Simulation summary

## the gas-phase reaction Al(NMe2)(OiPr)2 → Al(NMe2)(OiPr) + OiPr
a collision-limit estimate on ωB97M-V//PBE0-D3(BJ) results
remark: not checked against measurements
log10 of an upper bound on the high-pressure rate constant in s⁻¹ (200 °C): -34.2
log10 of an upper bound on the high-pressure rate constant in s⁻¹ (300 °C): -24.7
log10 of an upper bound on the high-pressure rate constant in s⁻¹ (400 °C): -18.0